Q: What does harmonic transition-state theory on rev-vdW-DF2 give for the reaction Ti(N(CH3)2)3(Cp)* → Ti(N(CH3)2)3* + (Cp)* on Si/Ti-terminated C54-TiSi2(131) (axes a < b < c) (remark: this method missed its lab check on barriers)?
A: The log10 of the reverse rate constant in s⁻¹ at 300 °C, per site at unit coverages is -12.2 and the log10 of the reactive sticking coefficient at 300 °C is 0.0.

Task: estimate the harmonic transition-state theory on optB88-vdW//rev-vdW-DF2 result for the reaction of adsorbed WOF$_4$ with adsorbed Si(CH$_3$)$_3$ to form adsorbed WOF$_3$ and SiF(CH$_3$)$_3$ on W(110) (remark: the same calculation in rev-vdW-DF2 missed its lab check on barriers; the path may rise further; only an estimate, as no saddle converged; further bonds break past the saddle).
Answer: log10 of the reverse rate constant in s⁻¹ at 300 °C, per site at unit coverages -2.6

Q: What does harmonic transition-state theory on RPBE//rev-vdW-DF2 give for decomposition of adsorbed RuH(PF$_3$)$_2$ to adsorbed RuH(PF$_3$) and adsorbed PF$_3$ on Al/Ru-terminated RuAl(110) (remark: a ligand is bound by another atom than usual)?
A: The log10 of the reverse rate constant in s⁻¹ at 300 °C, per site at unit coverages is 4.0.

Q: What does harmonic transition-state theory on r²SCAN+rVV10//rev-vdW-DF2 give for the reaction Hf(MeCp)2N* + H* → Hf(MeCp)N* + MeCpH* on Hf/N-terminated HfN(100) (MeCpH: 1-methylcyclopentadiene) (remark: the same calculation in rev-vdW-DF2 missed its lab check on barriers; the saddle is only one stage's, and another may be higher; the barrier may be far too high, as the path may not begin at the reactant's lowest pose; DFT didn't follow the whole path)?
A: The log10 of the reverse rate constant in s⁻¹ at 300 °C, per site at unit coverages is 2.6.

Task: estimate the harmonic transition-state theory on RPBE//rev-vdW-DF2 result for the dissociation of adsorbed NiCl$_2$ into adsorbed NiCl and Cl on Ni/Si-terminated NiSi(111) with 7.8 preadsorbed Ni atoms per nm² (surface cell area 1.16 nm²) (remark: the barrier may be too high, as the path starts above the reactants' lowest state; the saddle has no imaginary mode on a rigid slab).
Answer: log10 of the reverse rate constant in s⁻¹ at 300 °C, per site at unit coverages 7.7 and log10 of the reactive sticking coefficient at 300 °C 0.0

Q: What does harmonic transition-state theory on optB88-vdW//rev-vdW-DF2 give for the reaction of adsorbed Al(CH$_3$)$_3$I with adsorbed MoO$_2$I to form adsorbed Al(CH$_3$)$_2$I and MoO$_2$(CH$_3$)I on Mo(111) (remark: the same calculation in rev-vdW-DF2 missed its lab check on barriers; the path may rise further; only an estimate, as no saddle converged)?
A: The log10 of the reverse rate constant in s⁻¹ at 300 °C, per site at unit coverages is -5.4.

Q: What does harmonic transition-state theory on rev-vdW-DF2 give for HCOOH(ad) → CHOH(ad) + O(ad) on EtCp/Ru(10-15) (EtCp precoverage 1.8 × 10¹⁴ cm⁻²) (surface cell area 1.69 nm²) (remark: this method missed its lab check on clean surfaces' barriers)?
A: The log10 of the reverse rate constant in s⁻¹ at 300 °C, per site at unit coverages is -1.9.

Q: What does harmonic transition-state theory on rev-vdW-DF2 give for the reaction CH2N* → CH2* + N* on Al/Cu-terminated η2-CuAl(001) (axes b < c < a) (remark: this method missed its lab check on barriers; a structure isn't fully relaxed; a lower minimum than the products' lies just after the saddle)?
A: The log10 of the reverse rate constant in s⁻¹ at 300 °C, per site at unit coverages is -2.4.

Q: What does harmonic transition-state theory on optB88-vdW//rev-vdW-DF2 give for the reaction Si3H8* → SiH3SiH2SiH2* + H* on Si-terminated CoSi2(111) precovered with 2.7 Me-amd per nm² (1.49 nm² cell, Me-amd: N,N'-dimethylacetamidinate) (remark: the same calculation in rev-vdW-DF2 missed its lab check on clean surfaces' barriers; the layer rearranges into a lower form than its reference; the layer has a lower arrangement that the search missed)?
A: The log10 of the reverse rate constant in s⁻¹ at 300 °C, per site at unit coverages is -1.3.

Q: What does harmonic transition-state theory on optB88-vdW//rev-vdW-DF2 give for the reaction SiH3CH3* → SiH2CH3* + H* on Si-terminated IrSi(011) (axes b < a < c) precovered with 8.9 CH3 per nm² (surface cell area 1.57 nm²) (remark: the same calculation in rev-vdW-DF2 missed its lab check on clean surfaces' barriers; the layer has a lower arrangement that the search missed; counts from the reactant's rearranged layer; the top may be too high, as its layer is in a higher form than the reactant's)?
A: The log10 of the reverse rate constant in s⁻¹ at 300 °C, per site at unit coverages is -10.5 and the log10(reaction probability per collision from the gas) at 300 °C, site blocking by the layer ignored is -20.8.

Q: What does harmonic transition-state theory on RPBE//rev-vdW-DF2 give for SiBr$_2$Cl$_2$* dissociation into SiBr$_2$Cl* + Cl* on ScSi(010) (Sc/Si termination, c < a < b setting) (remark: it probably has a faster way to split; only an estimate, as no saddle converged; a reactant or product has no intact minimum)?
A: The log10 of the reverse rate constant in s⁻¹ at 300 °C, per site at unit coverages is -16.6.

Q: What does harmonic transition-state theory on optB88-vdW//rev-vdW-DF2 give for the reaction NiCp2* → Ni(cyclo[CCHCHCHCH])(Cp)* + H* on Ni(111) (remark: the same calculation in rev-vdW-DF2 missed its lab check on barriers; an adsorbate's ring lies on the surface, and has nearly left its metal)?
A: The log10 of the reverse rate constant in s⁻¹ at 300 °C, per site at unit coverages is -9.4.

Task: estimate the harmonic transition-state theory on r²SCAN+rVV10//rev-vdW-DF2 result for transfer of the cyclic CCHCHCHCH ligand from adsorbed Pt(cyclo[CCHCHCHCH])(CH$_3$)$_3$ to the Pt(111) surface, giving Pt(CH$_3$)$_3$* and cyclo[CCHCHCHCH]* (remark: the same calculation in rev-vdW-DF2 missed its lab check on barriers; the saddle has no imaginary mode on a rigid slab).
Answer: log10 of the reverse rate constant in s⁻¹ at 300 °C, per site at unit coverages 8.2

Q: What does harmonic transition-state theory on RPBE//rev-vdW-DF2 give for SiH$_2$I$_2$(ads) → SiH$_2$I(ads) + I(ads) on WSi$_2$(112) (tetragonal, Si termination, O precoverage 12.9 nm⁻²) (surface cell area 1.24 nm²) (remark: the surface itself rearranges; may include a further rebuilding of the surface; only an estimate, as no saddle converged)?
A: The log10 of the reverse rate constant in s⁻¹ at 300 °C, per site at unit coverages is -0.4 and the log10(reaction probability per collision from the gas) at 300 °C, site blocking by the layer ignored is -22.7.

Task: estimate the harmonic transition-state theory on r²SCAN+rVV10//rev-vdW-DF2 result for the reaction Ta((CH3)3CN)* → Ta* + (CH3)3CN* on Al-terminated Al3Ta(110) precovered with 17.2 Al per nm² (surface cell area 1.4 nm²) (remark: the same calculation in rev-vdW-DF2 missed its lab check on clean surfaces' barriers; the surface itself rearranges; an adsorbed state may be short-lived; the barrier may be far too high, as the path may not begin at the reactant's lowest pose; a lower path, on which other bonds change too, may exist; only an estimate, as no saddle converged).
Answer: log10 of the reverse rate constant in s⁻¹ at 300 °C, per site at unit coverages -4.6

Q: What does harmonic transition-state theory on r²SCAN+rVV10//rev-vdW-DF2 give for the decomposition of adsorbed SiH$_3$N(C(CH$_3$)(NCH(CH$_3$)$_2$))(CH(CH$_3$)$_2$) to adsorbed N,N'-diisopropylacetamidinate and adsorbed SiH$_3$ on Cu(111) (iPr-amd: N,N'-diisopropylacetamidinate) (remark: the same calculation in rev-vdW-DF2 missed its lab check on barriers)?
A: The log10 of the reverse rate constant in s⁻¹ at 300 °C, per site at unit coverages is 5.9 and the log10 of the reactive sticking coefficient at 300 °C is 0.0.

Q: What does harmonic transition-state theory on RPBE//rev-vdW-DF2 give for the reaction NiCl2* → NiCl* + Cl* on Si-terminated NiSi2(111) precovered with 6.1 I per nm² (1.15 nm² cell) (remark: an adsorbed state may be short-lived; further bonds break past the saddle)?
A: The log10 of the reverse rate constant in s⁻¹ at 300 °C, per site at unit coverages is 9.0.

Task: estimate the harmonic transition-state theory on optB88-vdW//rev-vdW-DF2 result for the dissociation of adsorbed SiH$_3$SiH$_2$ into adsorbed SiH$_3$ and SiH$_2$ on Si-terminated Mo$_3$Si(110) with 4.4 preadsorbed Cl atoms per nm² (surface cell area 1.35 nm²) (remark: the same calculation in rev-vdW-DF2 missed its lab check on clean surfaces' barriers).
Answer: log10 of the reverse rate constant in s⁻¹ at 300 °C, per site at unit coverages 6.0

Task: estimate the harmonic transition-state theory on RPBE//rev-vdW-DF2 result for the reaction Al(Me-amd)(CH3)2* → Al(Me-amd)(CH3)* + CH3* on Al/Cu-terminated θ-CuAl2(101) (Me-amd: N,N'-dimethylacetamidinate).
Answer: log10 of the reverse rate constant in s⁻¹ at 300 °C, per site at unit coverages 6.6 and log10 of the reactive sticking coefficient at 300 °C -11.1

Q: What does harmonic transition-state theory on RPBE//rev-vdW-DF2 give for SiH$_4$(ads) → SiH$_3$(ads) + H(ads) on MoSi$_2$(112) (tetragonal, Si termination, I precoverage 6.5 nm⁻²) (surface cell area 1.24 nm²) (remark: the surface itself rearranges; the layer rearranges into a lower form than its reference; the layer has a lower arrangement that the search missed)?
A: The log10 of the reverse rate constant in s⁻¹ at 300 °C, per site at unit coverages is 5.1.

Task: estimate the harmonic transition-state theory on RPBE//rev-vdW-DF2 result for CH$_3$OH(ad) → CH$_3$O(ad) + H(ad) on EtCp/Ir(111) (EtCp precoverage 1.9 × 10¹⁴ cm⁻²) (surface cell area 1.61 nm²).
Answer: log10 of the reverse rate constant in s⁻¹ at 300 °C, per site at unit coverages 6.0

Task: estimate the harmonic transition-state theory on optB88-vdW//rev-vdW-DF2 result for Co(N,N,N',N'-tetramethylethylenediamine)(CH$_3$)Cl* + H* → Co(N,N,N',N'-tetramethylethylenediamine)Cl* + CH$_4$* on Co(0001) (tmeda: tetramethylethylenediamine) (remark: the same calculation in rev-vdW-DF2 missed its lab check on barriers; a pose with a barely broken bond is lower; the barrier may be far too high, as the path may not begin at the reactant's lowest pose; only an estimate, as no saddle converged; further bonds break past the saddle).
Answer: log10 of the reverse rate constant in s⁻¹ at 300 °C, per site at unit coverages -8.1

Task: estimate the harmonic transition-state theory on r²SCAN+rVV10//rev-vdW-DF2 result for the dissociation of adsorbed Si$_3$H$_8$ into adsorbed SiH$_3$SiH$_2$SiH$_2$ and H on PF$_3$-precovered Co/Si-terminated CoSi(100) (4.3 PF$_3$/nm²) (surface cell area 1.17 nm²) (remark: the same calculation in rev-vdW-DF2 missed its lab check on clean surfaces' barriers; an adsorbed state may be short-lived; the slab's lower magnetic state isn't used).
Answer: log10 of the reverse rate constant in s⁻¹ at 300 °C, per site at unit coverages 12.2

Task: estimate the harmonic transition-state theory on r²SCAN+rVV10//rev-vdW-DF2 result for the reaction CN* → C* + N* on Al/Co-terminated CoAl(110) (remark: the same calculation in rev-vdW-DF2 missed its lab check on barriers; the slab's lower magnetic state isn't used).
Answer: log10 of the reverse rate constant in s⁻¹ at 300 °C, per site at unit coverages -6.7